Computed values

| Crystal | Space group | System | Functional | Remark | Result |
|---|---|---|---|---|---|
| LaMgCu2(10-10) surface | #194 | top layer LaCu2, then LaCu2 | DFT-r2SCAN | - | work function Φ 3.15 eV |
| Sc2WO6 | #136 | Sc self-interstitial (Sc(i)), in the growth that favours it most | r²SCAN with HSE06 band edges | further charges may be stable | E_f(q = +3, E_F = E_VBM) -5.46 eV; E_f(q = +2, E_F = E_VBM) -2.51 eV; E_f(q = +1, E_F = E_VBM) 0.93 eV |
| Ca2Al2O5 | Ima2 | Cr on Al's site, site 4a at 0 0 0.49 | DFT-HSE06 | - | ZPL position for hole capture by a center of charge -1 4.24 eV; reorganization energy for hole capture by the q = -1 defect 1.80 eV; mean phonon energy E_ph for capture of a hole by the -1 charge state 60 meV; lower bound on the HR factor for hole capture at charge -1 30.0; classical barrier for nonradiative hole capture in charge state -1 0.83 eV; peak photon energy emitted if hole capture by the -1 charge state is radiative 2.44 eV |
| ordered SrTe0.75Se0.25(010) surface | #13 | top layer Sr2Te2, then Sr2TeSe | r²SCAN+rVV10 | - | γ_surf 0.75 J/m2 |
| C12H8CoN2O6 | #15 | - | DFT-HSE06 | - | calculated energy band gap of an isolated layer 2.02 eV |
| SrCu2O4 | #88 | hole trapped by its own lattice distortion | DFT-r2SCAN | no self-trapped carrier was found | E_trap 0.00 eV |
| sulvanite copper niobium sulfide | - | Cu self-interstitial (Cu(i)) | DFT-HSE06 | further charges may be stable | (0/+1) CTL above the VBM 2.07 eV; (0/+1) CTL below the CBM 0.56 eV |
| KScO2 | #166 | K-on-Sc antisite (K(Sc)) | DFT-HSE06 | further charges may be stable | (−2/−1) CTL above the VBM 1.24 eV; (−2/−1) CTL below the CBM 4.12 eV |
| β-Ga2O3 | C2/m | N on O's site next to a vacancy of Ga | DFT-HSE06 | N_O–v_Ga(+1) can rearrange into a lower defect; N_O–v_Ga can rearrange into a lower defect | total magnetic moment in charge state +1 1 Bohr magnetons |
| monoclinic hafnium oxide | #14 | F–Sn defect pair (F(O)–Sn(Hf)) | DFT-r2SCAN | - | metastable (0/+1) CTL above the VBM 3.63 eV; metastable (−1/0) CTL above the VBM 3.22 eV |
| C20H14O2 | P-1 | F on O's site, in equilibrium with the phases into which the crystal would decompose | r²SCAN+rVV10 with HSE06 band edges | further charges may be stable | formation energy for E_F in the middle of the band gap 0.86 eV |
| titanium(III) sulfide (Ti2S3) | #12 | (10-1) surface plane, top layer Ti2S3, then Ti2S3 | DFT-r2SCAN | - | γ_surf 0.47 J/m2 |
| FePd2Se2 | #72 | Fe–Pd exchange defect, charge: 0 | DFT-r2SCAN | - | ΔE for site exchange of a nearby atom pair 0.50 eV |
| Li8TaNb7O24 | #146 | O monovacancy (V(O)), site 9b at 0.02 0.67 0.22, in the growth that favours it most | r²SCAN with HSE06 band edges | further charges may be stable | E_f(q = +2, E_F = E_VBM) -5.50 eV; E_f(q = +1, E_F = E_VBM) -1.51 eV |
| cubic strontium titanate | - | La on the Sr site (La(Sr)) | r²SCAN with HSE06 band edges | further charges may be stable; The perfect crystal gains by a distortion that a defect or a carrier set off in another calculation, so it is probably unstable at 0 K, and these numbers are for the undistorted form | (0/+1) CTL above the VBM 3.34 eV; (0/+1) CTL below the CBM 0.00 eV |
| barium calcium tungstate (Ba2CaWO6) | #87 | H interstitial (H(i)), in the growth that favours it most | r²SCAN with HSE06 band edges | further charges may be stable | E_f(q = +1, E_F = E_VBM) -1.78 eV; E_f(q = 0, E_F = E_VBM) 1.95 eV; E_f(q = -1, E_F = E_VBM) 6.42 eV |
| BaMgTe2 | #62 | - | r²SCAN+rVV10 with HSE06 band edges | only lower bounds | p-type limit of E_F − E_V -0.26 eV; n-type pinning energy below the conduction band minimum 0.01 eV |
| SrGeTeO6 | #149 | Ge monovacancy (V(Ge)), in the growth that favours it most | r²SCAN with HSE06 band edges | - | E_f(q = +2, E_F = E_VBM) 4.88 eV; E_f(q = +1, E_F = E_VBM) 5.08 eV; E_f(q = 0, E_F = E_VBM) 6.85 eV; E_f(q = -1, E_F = E_VBM) 9.62 eV; E_f(q = -2, E_F = E_VBM) 12.68 eV; E_f(q = -3, E_F = E_VBM) 16.12 eV |
| chromium phosphide (CrP) | #62 | - | DFT-r2SCAN | - | minimum Cr–P interatomic distance 2.39 Å |
| Ti2Ir(001) surface | #139 | top layer Ti, then Ir | DFT-r2SCAN | - | perpendicular relaxation of the outermost titanium atoms away from the slab's central plane -0.06 Å |
| AgAlS0.5Te1.5 | #122 | random mixed crystal | DFT-HSE06 | - | calculated band gap 2.09 eV |
| CuAu-ordered Ga0.5Al0.5As | #115 | As self-interstitial (As(i)), in the growth that favours it most | r²SCAN with HSE06 band edges | - | E_f(q = +3, E_F = E_VBM) 2.90 eV; E_f(q = +2, E_F = E_VBM) 3.11 eV; E_f(q = +1, E_F = E_VBM) 3.08 eV; E_f(q = 0, E_F = E_VBM) 3.42 eV; E_f(q = -1, E_F = E_VBM) 4.25 eV |
| ZnGaRhO4 | #227 | random mixed crystal | DFT-r2SCAN | - | volume per atom 10.7 Å^3/atom |
| ZrTeS4 | #10 | - | DFT-HSE06 | - | calculated energy band gap of an isolated layer 1.80 eV |
| carbon (C) | #227 | Fe(i) diffusion, diamond-cubic, q = 0, unpaired electrons: 2 | DFT-HSE06 | - | 3D migration energy barrier E_m 0.65 eV |
| TiVO4 | C2/m | (010) surface, ending in TiVO4 over TiVO4, from the bulk band edges | r²SCAN+U | - | IP 5.84 eV |
| Bi2SbSe3(0001) surface | #164 | top layer Se, then Bi, Se, Bi, Se and Sb | r²SCAN+rVV10 | - | γ_surf 0.15 J/m2 |
| wurtzite-stannite Cu2HgSiSe4 | - | N on the Se site (N(Se)), site 2a at 0 0.29 0.84 | r²SCAN with HSE06 band edges | - | (−1/0) CTL above the VBM 0.04 eV; (−1/0) CTL below the CBM 1.01 eV |
| zirconia (ZrO2) | #14 | Cu(i) diffusion, monoclinic, q = +2, unpaired electrons: 1 | DFT-r2SCAN | - | 3D migration energy barrier E_m 2.97 eV |
| CaBi2O(BO3)2 | #62 | - | r²SCAN+rVV10 | - | exfoliation energy per unit area 46.8 meV/Å²; exfoliation energy E_exf 94 meV per atom; ionisation energy I of the free-standing layer 5.57 eV; single-layer electron affinity 1.63 eV |
| Ba3SiO5 | I4/mcm | (100) surface, ending in Ba over 2 O, from the bulk band edges | DFT-r2SCAN | - | electron affinity (EA) -0.65 eV |
| tin(II) oxide carbodiimide (Sn2O(CN2)) | #56 | In on the Sn site (In(Sn)) | DFT-HSE06 | further charges may be stable | (0/+1) CTL above the VBM 0.24 eV; (0/+1) CTL below the CBM 1.75 eV; (−1/0) CTL above the VBM 0.33 eV; (−1/0) CTL below the CBM 1.66 eV |